DFT results

[r2SCAN+rVV10] BiSbTe3 in P2/m, Be on Sb's site, an ordered alloy: Q_Bader(Be), q = -1 = 1.55 e